{"compound": "the reaction SiH2OC(CF3)(CHC(CF3)(O))* → hfac* + SiH2* on Rh(111)", "system": "hfac: hexafluoroacetylacetonate", "method": "harmonic transition-state theory on r2SCAN+rVV10//rev-vdW-DF2", "remark": "the same calculation in rev-vdW-DF2 missed its lab check on barriers; a bond is so stretched that an adsorbate may be little more than its pieces; only an estimate, as no saddle converged; the slab's lower magnetic state isn't used; a reactant or product has no intact minimum", "log10 of the reverse reaction rate per site in s⁻¹ at unit coverages and 300 °C": 2.4}
{"compound": "Mo(NH2)Cl* → Mo(NH)Cl* + H* on the Mo/N-terminated β-Mo2N(001) surface", "method": "harmonic transition-state theory on rev-vdW-DF2", "remark": "this method missed its lab check on barriers", "log10 of the reverse reaction rate per site in s⁻¹ at unit coverages and 300 °C": 1.7}
{"compound": "elementary step SiI3N(CH3)2* + * → SiI2N(CH3)2* + I* on tetragonal MoSi2(112) with Si termination", "method": "harmonic transition-state theory on RPBE//rev-vdW-DF2", "log10 of the reverse reaction rate per site in s⁻¹ at unit coverages and 300 °C": -3.7, "log₁₀ of the surface reaction probability per collision from the gas phase at 300 °C": -13.6}
{"compound": "CCC* + C* formation from the star isomer of C4* on the Si-terminated (111) surface of CoSi2", "system": "star-C4: three bare carbon atoms around a fourth", "method": "harmonic transition-state theory on optB88-vdW//rev-vdW-DF2", "remark": "the same calculation in rev-vdW-DF2 missed its lab check on barriers; the surface itself rearranges; a lower minimum than the products' lies just after the saddle", "log10 of the reverse reaction rate per site in s⁻¹ at unit coverages and 300 °C": 4.2}
{"compound": "reaction Zn(Me-amd)(C2H5)* → Zn(C2H5)* + Me-amd* on Cu(111)", "system": "Me-amd: N,N'-dimethylacetamidinate", "method": "harmonic transition-state theory on rev-vdW-DF2", "remark": "this method missed its lab check on barriers; no saddle, as the path falls straight to the products; a reactant or product has no intact minimum", "log10 of the reverse reaction rate per site in s⁻¹ at unit coverages and 300 °C": 11.3}
{"compound": "step Co(CH2CHCH2)* + H* → Co* + CH3CHCH2* on the Al/Co-terminated CoAl(110) surface", "method": "harmonic transition-state theory on RPBE//rev-vdW-DF2", "remark": "may include the slab's own magnetism; the program warned about an electronic state", "log10 of the reverse reaction rate per site in s⁻¹ at unit coverages and 300 °C": 2.7}
{"compound": "reaction Ru(dmbd)(CO)3* + O* → Ru(CH3C(CH)C(CH2)CH3)(CO)3* + OH* on Ru(0001)", "system": "dmbd: 2,3-dimethylbutadiene", "method": "harmonic transition-state theory on r2SCAN+rVV10//rev-vdW-DF2", "remark": "the same calculation in rev-vdW-DF2 missed its lab check on barriers", "log10 of the reverse reaction rate per site in s⁻¹ at unit coverages and 300 °C": -2.7}
{"compound": "reaction Ti(NH3)CpCl2* → Ti(HCl)(NH2)CpCl* on N/Ti-terminated TiN(100)", "method": "harmonic transition-state theory on RPBE//rev-vdW-DF2", "remark": "close to its periodic image, so may depend on the cell's size; only an estimate, as no saddle converged", "log10 kb(300 °C) in s⁻¹, backward reaction": 6.5}
{"compound": "SiH3OC(CH3)(CHC(CH3)(O))* → SiH3* + acac* on Mo(111)", "system": "acac: acetylacetonate", "method": "harmonic transition-state theory on optB88-vdW//rev-vdW-DF2", "remark": "the same calculation in rev-vdW-DF2 missed its lab check on barriers; it probably has a faster way to split; only an estimate, as no saddle converged", "log10 of the reverse reaction rate per site in s⁻¹ at unit coverages and 300 °C": -1.2, "log₁₀ of the surface reaction probability per collision from the gas phase at 300 °C": 0.0}
{"compound": "loss of one Br atom from adsorbed SiBrI3 to the surface, forming SiI3* and Br*, on Si-terminated NbSi2(10-12)", "method": "harmonic transition-state theory on RPBE//rev-vdW-DF2", "remark": "the path may rise further; it probably has a faster way to split; only an estimate, as no saddle converged; further bonds break past the saddle", "log10 of the reverse reaction rate per site in s⁻¹ at unit coverages and 300 °C": 0.6, "log₁₀ of the surface reaction probability per collision from the gas phase at 300 °C": -9.1}
{"compound": "Ni(CH2CHCH2)* → Ni(CH2CHCH)* + H* on Al/Ni-terminated NiAl(110) with 6.4 preadsorbed Al(CH3) per nm²", "system": "0.94 nm² of surface per periodic cell", "method": "harmonic transition-state theory on RPBE//rev-vdW-DF2", "remark": "the layer rearranges into a higher form than its reference, and a lower one may exist; an adsorbed state may be short-lived", "log10 of the reverse reaction rate per site in s⁻¹ at unit coverages and 300 °C": 12.0}
{"compound": "loss of one F atom from adsorbed CCCC(CF2)O to the surface, forming CCCC(CF)O* and F*, on Al-terminated CuAl2(001) (θ phase)", "method": "harmonic transition-state theory on optB88-vdW//rev-vdW-DF2", "remark": "the same calculation in rev-vdW-DF2 missed its lab check on barriers; the surface itself rearranges", "log10 of the reverse reaction rate per site in s⁻¹ at unit coverages and 300 °C": -5.9}
{"compound": "the reaction Ti(CH3CH(CH2)CH3)Br3* + H* → TiBr3* + CH3CH(CH3)CH3* on Al-terminated Al3Ti(110)", "method": "harmonic transition-state theory on RPBE//rev-vdW-DF2", "remark": "the program warned about an electronic state", "log10 of the reverse reaction rate per site in s⁻¹ at unit coverages and 300 °C": -0.9}
{"compound": "reaction Sc(Cp)* → Sc(cyclo[CCHCHCHCH])* + H* on Al/Sc-terminated Al3Sc(111) precovered with 13.8 Al per nm²", "system": "1.16 nm² of surface per periodic cell", "method": "harmonic transition-state theory on optB88-vdW//rev-vdW-DF2", "remark": "the same calculation in rev-vdW-DF2 missed its lab check on clean surfaces' barriers; the surface itself rearranges", "log10 of the reverse reaction rate per site in s⁻¹ at unit coverages and 300 °C": 1.8}
{"compound": "loss of one Cl atom from adsorbed SiCl4 to the surface, forming SiCl3* and Cl*, on Si-terminated TaSi2(10-12)", "method": "harmonic transition-state theory on RPBE//rev-vdW-DF2", "log10 of the reverse reaction rate per site in s⁻¹ at unit coverages and 300 °C": 0.8, "log₁₀ of the surface reaction probability per collision from the gas phase at 300 °C": -12.6}
{"compound": "cleavage of adsorbed SiH3F into adsorbed SiH2F and one H adatom on the Si-terminated (021) face of TiSi2 in the C49 structure (lattice constants ordered a < c < b)", "method": "harmonic transition-state theory on RPBE//rev-vdW-DF2", "log10 of the reverse reaction rate per site in s⁻¹ at unit coverages and 300 °C": 4.2, "log₁₀ of the surface reaction probability per collision from the gas phase at 300 °C": -6.6}